Computed values

| Formula | Symmetry | Theory | Result |
|---|---|---|---|
| ZnCa2As2 | No. 72 | DFT (r2SCAN) | mean atoms-in-molecules (AIM) charge on Ca 1.44 e; mean atoms-in-molecules (AIM) charge on Zn 0.35 e; mean atoms-in-molecules (AIM) charge on As -1.61 e |
| Au2AgPdBa8 | No. 10 | DFT (r2SCAN) | electronic density of states at the Fermi level N(EF) 0.79 per eV per atom |
| Sn2Ga3RhScY2 | No. 38 | DFT (r2SCAN) | ħω_p (intraband, unscreened) 2.97 eV; minimum Drude plasma frequency over polarization directions 2.87 eV; lowest bulk plasmon energy 14.40 eV; solar absorptance at zero transmittance 48 %; visible transmittance T_vis at a film thickness of 10 nm 18 %; width of the hyperbolic frequency range 0.00 eV |
| CrLiGe2O6 | No. 14 | r2SCAN+U | site-averaged Cr spin moment (incl. induced contributions) 3 μB |